## tetragonal Ti3Zr2Si4 (P41212)
DFT (r2SCAN) results
formation energy from the elements: -0.96 eV atom⁻¹

## rhombohedral In2S3 (R-3c)
DFT (PBEsol) results
Eb (hydrogenic donor): 2.65 meV
hydrogenic donor radius: 135.7 angstrom
hydrogenic acceptor level depth EA − EV: 33.54 meV
effective Bohr radius of a hydrogenic acceptor: 10.4 angstrom
effective static dielectric constant seen by a point charge: 20.1

## tetragonal Ta16Ca7TeO48(110) slab (I4/mmm)
DFT (r2SCAN) results
γ_surf: 0.98 J/m2

## monoclinic Cu3Pt7Na4K (C2/m)
DFT (r2SCAN) results
V/N: 17.3 Å^3/atom

## BeAu2O4 (P4/nmm)
r²SCAN+rVV10 results
calculated density: 9.18 g/cm^3
signed distance to the hull of all other phases (positive above): -12 meV/atom
cohesion energy: 4.27 eV atom⁻¹

## KAg23Ni7InF48 (P-1)
r²SCAN+U results
calculated density: 6.00 g/cm^3

## Ni21B20 (C2/m)
DFT (r2SCAN) results
V/N: 8.2 Å^3/atom

## rhombohedral K2HF(10-14) slab (R-3m)
DFT (r2SCAN) results
ionization energy: 3.89 eV

## LiAc2AgO4 (P21)
DFT (r2SCAN) results
E_form of the lowest-energy stoichiometric antisite pair: -0.40 eV

## NaAlGeO4 (Pna21), (010) surface
DFT (r2SCAN) results
γ_surf: 1.13 J/m2

## tetragonal InCl(001) slab (I-42m)
r²SCAN+rVV10 results
γ_surf: 0.20 J/m2

## triclinic Ta6UPtLa8O32 (P1)
r²SCANh results
formation energy from the elements: -3.37 eV atom⁻¹

## orthorhombic UCrO4 (Pbcn)
r²SCAN+U results
shear modulus μ: 74 GPa
E: 196 GPa

## hexagonal Rb2Si4O9(11-22) slab (P63/m)
DFT (r2SCAN) results
remark: perhaps lowered by a distortion
γ_surf: 1.38 J/m2

## trigonal YIF2 (P-3m1)
r²SCAN+rVV10 results
calculated density: 5.05 g/cm^3
signed distance to the hull of all other phases (positive above): 128 meV/atom
cohesion energy: 5.33 eV atom⁻¹

## orthorhombic InNaGeSe4 (I222)
hybrid DFT (HSE06) results
computed energy band gap: 2.21 eV

## orthorhombic CeSr2O4 (Pbam)
DFT (r2SCAN) results
net magnetic moment μ: 0.00 Bohr magnetons per atom

## TaW2Al (P4/nmm)
DFT (r2SCAN) results
V/N: 16.3 Å^3/atom

## tetragonal Sc7GaAs8O32 (P-4m2), neutral oxygen-site vacancy (VO)
DFT (r2SCAN) results
vacancy-induced change in total magnetic moment: 0.00 μ_B

## FeRh3 (Pm-3m)
DFT (r2SCAN) results
compression modulus: 245 GPa

## Fe4SiBi2 (I4/mcm)
DFT (r2SCAN) results
calculated density: 9.34 g/cm^3
cohesion energy: 3.76 eV atom⁻¹
D(EF): 0.714 per eV per atom

## triclinic W24N47Br (P1)
DFT (r2SCAN) results
calculated density: 5.87 g/cm^3
signed distance to the hull of all other phases (positive above): 197 meV/atom
cohesion energy: 6.08 eV atom⁻¹

## hexagonal V17LuB36(0001) slab (P6/mmm)
DFT (r2SCAN) results
electron work function: 3.39 eV

## Zr3InC (Pm-3m)
DFT (r2SCAN) results
calculated density: 6.98 g/cm^3
cohesion energy: 6.06 eV atom⁻¹
D(EF): 0.453 per eV per atom